Computed values

Within PBEsol, Sn2Ge3S2Te3 (Cm) (uniaxial strain ε = -0.5% along [100]) is found to have a volume of 25.2 Å^3/atom.

HfZr4Au (P4/mmm) was studied in PBEsol, where its density of states within about 0.4 eV of the Fermi energy equals 1.075 states/eV per atom and its highest zone-center phonon frequency of the computed cell equals 209.1 cm^-1.